Task: estimate the r2SCAN meta-GGA result for Ag$_2$RuSc$_2$ [#139].
Answer: free-carrier plasma frequency 4.01 eV, rms electron group velocity at E$_F$ 4.68 ×10⁵ m/s, figure of merit ρ$_{0λ}$ 15.8 ×10⁻¹⁶ Ω m², min. plasma freq. 3.38 eV, maximum plasma energy ħω_p 5.04 eV and ρλ along the most favorable axis 11.8 ×10⁻¹⁶ Ω m²

Task: estimate the r2SCAN meta-GGA result for AgCo$_6$Y$_{12}$ [#204].
Answer: free-carrier plasma frequency 1.54 eV, rms electron group velocity at E$_F$ 1.60 ×10⁵ m/s, figure of merit ρ$_{0λ}$ 38.1 ×10⁻¹⁶ Ω m² and spin polarisation of the current -4 %

Task: estimate the r2SCAN meta-GGA result for AgPdZr$_4$ [#65].
Answer: free-carrier plasma frequency 3.68 eV, rms electron group velocity at E$_F$ 5.23 ×10⁵ m/s, figure of merit ρ$_{0λ}$ 20.8 ×10⁻¹⁶ Ω m², min. plasma freq. 3.36 eV, maximum plasma energy ħω_p 3.86 eV and ρλ along the most favorable axis 19.2 ×10⁻¹⁶ Ω m²

Q: What does r2SCAN meta-GGA give for Al$_2$Ga$_9$Mg [#191]?
A: The free-carrier plasma frequency is 9.06 eV, the rms electron group velocity at E$_F$ is 12.0 ×10⁵ m/s, the figure of merit ρ$_{0λ}$ is 7.68 ×10⁻¹⁶ Ω m², the min. plasma freq. is 8.20 eV, the maximum plasma energy ħω_p is 9.46 eV and the ρλ along the most favorable axis is 7.27 ×10⁻¹⁶ Ω m².

Q: What does r2SCAN+rVV10 give for AuSr$_5$As$_2$O [#36]?
A: The free-carrier plasma frequency is 1.40 eV, the rms electron group velocity at E$_F$ is 2.58 ×10⁵ m/s, the figure of merit ρ$_{0λ}$ is 70.9 ×10⁻¹⁶ Ω m², the min. plasma freq. is 0.62 eV, the maximum plasma energy ħω_p is 2.08 eV and the ρλ along the most favorable axis is 35.8 ×10⁻¹⁶ Ω m².

Task: estimate the r2SCAN meta-GGA result for In$_2$AgY$_2$ [#38].
Answer: free-carrier plasma frequency 3.90 eV, rms electron group velocity at E$_F$ 4.41 ×10⁵ m/s, figure of merit ρ$_{0λ}$ 15.6 ×10⁻¹⁶ Ω m², min. plasma freq. 3.40 eV, maximum plasma energy ħω_p 4.52 eV and ρλ along the most favorable axis 12.2 ×10⁻¹⁶ Ω m²

Q: What does r2SCAN meta-GGA give for W4Ni2C [Fd-3m]?
A: The free-carrier plasma frequency is 3.58 eV, the rms electron group velocity at E$_F$ is 3.43 ×10⁵ m/s and the figure of merit ρ$_{0λ}$ is 14.4 ×10⁻¹⁶ Ω m².

Task: estimate the r2SCAN meta-GGA result for Ga$_3$RhY$_2$ [#194].
Answer: free-carrier plasma frequency 2.24 eV, rms electron group velocity at E$_F$ 2.70 ×10⁵ m/s, figure of merit ρ$_{0λ}$ 31.2 ×10⁻¹⁶ Ω m², min. plasma freq. 2.04 eV, maximum plasma energy ħω_p 2.58 eV and ρλ along the most favorable axis 22.9 ×10⁻¹⁶ Ω m²

Task: estimate the r2SCAN meta-GGA result for PtIr$_2$Ni [#25].
Answer: free-carrier plasma frequency 5.81 eV, rms electron group velocity at E$_F$ 3.89 ×10⁵ m/s, figure of merit ρ$_{0λ}$ 6.34 ×10⁻¹⁶ Ω m², min. plasma freq. 5.06 eV, maximum plasma energy ħω_p 6.26 eV and ρλ along the most favorable axis 5.64 ×10⁻¹⁶ Ω m²

Task: estimate the r2SCAN+rVV10 result for Ca2PtBi [P4/mmm].
Answer: free-carrier plasma frequency 6.23 eV, rms electron group velocity at E$_F$ 11.4 ×10⁵ m/s, figure of merit ρ$_{0λ}$ 15.2 ×10⁻¹⁶ Ω m², min. plasma freq. 3.28 eV, maximum plasma energy ħω_p 7.26 eV and ρλ along the most favorable axis 11.3 ×10⁻¹⁶ Ω m²

Task: estimate the r2SCAN meta-GGA result for V$_3$Ta$_2$B$_2$ [#12].
Answer: free-carrier plasma frequency 4.27 eV, rms electron group velocity at E$_F$ 3.66 ×10⁵ m/s, figure of merit ρ$_{0λ}$ 10.4 ×10⁻¹⁶ Ω m², min. plasma freq. 3.24 eV, maximum plasma energy ħω_p 4.77 eV and ρλ along the most favorable axis 8.32 ×10⁻¹⁶ Ω m²

Q: What does r2SCAN meta-GGA give for Al$_2$SrBaSi$_2$ [#164]?
A: The free-carrier plasma frequency is 3.52 eV, the rms electron group velocity at E$_F$ is 5.43 ×10⁵ m/s, the figure of merit ρ$_{0λ}$ is 22.0 ×10⁻¹⁶ Ω m², the min. plasma freq. is 2.55 eV, the maximum plasma energy ħω_p is 3.92 eV and the ρλ along the most favorable axis is 17.9 ×10⁻¹⁶ Ω m².

Task: estimate the r2SCAN meta-GGA result for ScZn2In [Cmcm].
Answer: free-carrier plasma frequency 4.81 eV, rms electron group velocity at E$_F$ 6.19 ×10⁵ m/s, figure of merit ρ$_{0λ}$ 14.1 ×10⁻¹⁶ Ω m², min. plasma freq. 4.77 eV, maximum plasma energy ħω_p 4.86 eV and ρλ along the most favorable axis 13.1 ×10⁻¹⁶ Ω m²

When RuO2 (P42/mnm) is measured, the plasma energy is 5.22 eV (Drude term of Drude-Lorentz fit, bulk).
Task: estimate the r2SCAN meta-GGA result for RuO$_2$ [#60].
Answer: free-carrier plasma frequency 0.88 eV, rms electron group velocity at E$_F$ 1.46 ×10⁵ m/s, figure of merit ρ$_{0λ}$ 107 ×10⁻¹⁶ Ω m², min. plasma freq. 0.44 eV, maximum plasma energy ħω_p 1.30 eV and ρλ along the most favorable axis 52.8 ×10⁻¹⁶ Ω m²

Q: What does r2SCAN meta-GGA give for AuScSb$_2$ [#8]?
A: The free-carrier plasma frequency is 5.55 eV, the rms electron group velocity at E$_F$ is 8.91 ×10⁵ m/s, the figure of merit ρ$_{0λ}$ is 14.8 ×10⁻¹⁶ Ω m², the min. plasma freq. is 5.04 eV, the maximum plasma energy ħω_p is 5.89 eV and the ρλ along the most favorable axis is 12.9 ×10⁻¹⁶ Ω m².

Task: estimate the r2SCAN meta-GGA result for BiSnCoLa$_4$ [#63].
Answer: free-carrier plasma frequency 2.27 eV, rms electron group velocity at E$_F$ 3.59 ×10⁵ m/s, figure of merit ρ$_{0λ}$ 37.0 ×10⁻¹⁶ Ω m², min. plasma freq. 1.56 eV, maximum plasma energy ħω_p 2.60 eV and ρλ along the most favorable axis 28.7 ×10⁻¹⁶ Ω m²

Q: What does r2SCAN meta-GGA give for Pt$_3$Sm$_2$Ge$_5$ [#72]?
A: The free-carrier plasma frequency is 3.00 eV, the rms electron group velocity at E$_F$ is 5.12 ×10⁵ m/s, the figure of merit ρ$_{0λ}$ is 29.9 ×10⁻¹⁶ Ω m², the min. plasma freq. is 2.23 eV, the maximum plasma energy ħω_p is 3.54 eV and the ρλ along the most favorable axis is 22.1 ×10⁻¹⁶ Ω m².

Q: What does r2SCAN meta-GGA give for Y4MgGa12 [Im-3m]?
A: The free-carrier plasma frequency is 4.17 eV, the rms electron group velocity at E$_F$ is 5.53 ×10⁵ m/s and the figure of merit ρ$_{0λ}$ is 17.9 ×10⁻¹⁶ Ω m².

Task: estimate the r2SCAN meta-GGA result for Pd$_3$ScSi$_2$ [#12].
Answer: free-carrier plasma frequency 2.93 eV, rms electron group velocity at E$_F$ 3.14 ×10⁵ m/s, figure of merit ρ$_{0λ}$ 20.5 ×10⁻¹⁶ Ω m², min. plasma freq. 2.42 eV, maximum plasma energy ħω_p 3.38 eV and ρλ along the most favorable axis 15.6 ×10⁻¹⁶ Ω m²

Q: What does r2SCAN+rVV10 give for BiPt$_2$Te [#164]?
A: The free-carrier plasma frequency is 4.13 eV, the rms electron group velocity at E$_F$ is 5.79 ×10⁵ m/s, the figure of merit ρ$_{0λ}$ is 17.3 ×10⁻¹⁶ Ω m², the min. plasma freq. is 2.92 eV, the maximum plasma energy ħω_p is 4.61 eV and the ρλ along the most favorable axis is 14.2 ×10⁻¹⁶ Ω m².

Task: estimate the r2SCAN meta-GGA result for NiErB$_4$ [#139].
Answer: free-carrier plasma frequency 2.82 eV, rms electron group velocity at E$_F$ 3.33 ×10⁵ m/s, figure of merit ρ$_{0λ}$ 22.4 ×10⁻¹⁶ Ω m², min. plasma freq. 2.79 eV, maximum plasma energy ħω_p 2.88 eV and ρλ along the most favorable axis 21.6 ×10⁻¹⁶ Ω m²

Q: What does r2SCAN meta-GGA give for Zr$_3$HfSi$_4$ [#6]?
A: The free-carrier plasma frequency is 2.81 eV, the rms electron group velocity at E$_F$ is 4.98 ×10⁵ m/s, the figure of merit ρ$_{0λ}$ is 32.2 ×10⁻¹⁶ Ω m², the min. plasma freq. is 2.79 eV, the maximum plasma energy ħω_p is 2.82 eV and the ρλ along the most favorable axis is 30.8 ×10⁻¹⁶ Ω m².

Task: estimate the r2SCAN meta-GGA result for Ir$_5$Co [#65].
Answer: free-carrier plasma frequency 4.60 eV, rms electron group velocity at E$_F$ 3.76 ×10⁵ m/s, figure of merit ρ$_{0λ}$ 9.50 ×10⁻¹⁶ Ω m², min. plasma freq. 4.37 eV, maximum plasma energy ħω_p 4.84 eV and ρλ along the most favorable axis 8.82 ×10⁻¹⁶ Ω m²

Task: estimate the r2SCAN meta-GGA result for Ru$_6$TaZr$_5$ [#71].
Answer: free-carrier plasma frequency 4.54 eV, rms electron group velocity at E$_F$ 5.79 ×10⁵ m/s, figure of merit ρ$_{0λ}$ 15.6 ×10⁻¹⁶ Ω m², min. plasma freq. 4.44 eV, maximum plasma energy ħω_p 4.69 eV and ρλ along the most favorable axis 15.1 ×10⁻¹⁶ Ω m²

Task: estimate the r2SCAN meta-GGA result for fcc Pr [Fm-3m].
Answer: free-carrier plasma frequency 5.02 eV, rms electron group velocity at E$_F$ 5.14 ×10⁵ m/s and figure of merit ρ$_{0λ}$ 10.2 ×10⁻¹⁶ Ω m²

Q: What does r2SCAN meta-GGA give for Ir$_3$NbCa$_2$ [#194]?
A: The free-carrier plasma frequency is 3.87 eV, the rms electron group velocity at E$_F$ is 4.60 ×10⁵ m/s, the figure of merit ρ$_{0λ}$ is 17.4 ×10⁻¹⁶ Ω m², the min. plasma freq. is 3.65 eV, the maximum plasma energy ħω_p is 4.29 eV and the ρλ along the most favorable axis is 14.7 ×10⁻¹⁶ Ω m².

Task: estimate the r2SCAN meta-GGA result for Ru$_2$Y$_3$ [#176].
Answer: free-carrier plasma frequency 2.46 eV, rms electron group velocity at E$_F$ 2.98 ×10⁵ m/s, figure of merit ρ$_{0λ}$ 29.3 ×10⁻¹⁶ Ω m², min. plasma freq. 1.38 eV, maximum plasma energy ħω_p 3.78 eV and ρλ along the most favorable axis 14.8 ×10⁻¹⁶ Ω m²

Q: What does r2SCAN meta-GGA give for PdIrTi$_2$ [#123]?
A: The free-carrier plasma frequency is 4.25 eV, the rms electron group velocity at E$_F$ is 3.88 ×10⁵ m/s, the figure of merit ρ$_{0λ}$ is 11.6 ×10⁻¹⁶ Ω m², the min. plasma freq. is 2.35 eV, the maximum plasma energy ħω_p is 4.93 eV and the ρλ along the most favorable axis is 8.78 ×10⁻¹⁶ Ω m².

Q: What does r2SCAN meta-GGA give for Ga$_2$Ca$_6$O [#14]?
A: The free-carrier plasma frequency is 2.04 eV, the rms electron group velocity at E$_F$ is 3.26 ×10⁵ m/s, the figure of merit ρ$_{0λ}$ is 42.3 ×10⁻¹⁶ Ω m², the min. plasma freq. is 2.01 eV, the maximum plasma energy ħω_p is 2.09 eV and the ρλ along the most favorable axis is 40.7 ×10⁻¹⁶ Ω m².

Q: What does r2SCAN meta-GGA give for Nb$_5$Ta$_2$Ti$_2$ [#2]?
A: The free-carrier plasma frequency is 4.66 eV, the rms electron group velocity at E$_F$ is 3.22 ×10⁵ m/s, the figure of merit ρ$_{0λ}$ is 8.24 ×10⁻¹⁶ Ω m², the min. plasma freq. is 4.39 eV, the maximum plasma energy ħω_p is 4.83 eV and the ρλ along the most favorable axis is 7.52 ×10⁻¹⁶ Ω m².

Task: estimate the r2SCAN meta-GGA result for ScSe [P63/mmc].
Answer: free-carrier plasma frequency 3.63 eV, rms electron group velocity at E$_F$ 4.19 ×10⁵ m/s, figure of merit ρ$_{0λ}$ 16.5 ×10⁻¹⁶ Ω m², min. plasma freq. 3.12 eV, maximum plasma energy ħω_p 4.47 eV and ρλ along the most favorable axis 10.7 ×10⁻¹⁶ Ω m²

Q: What does r2SCAN meta-GGA give for PdSrBa$_5$ [#71]?
A: The free-carrier plasma frequency is 1.79 eV, the rms electron group velocity at E$_F$ is 3.13 ×10⁵ m/s, the figure of merit ρ$_{0λ}$ is 50.3 ×10⁻¹⁶ Ω m², the min. plasma freq. is 1.32 eV, the maximum plasma energy ħω_p is 2.11 eV and the ρλ along the most favorable axis is 37.3 ×10⁻¹⁶ Ω m².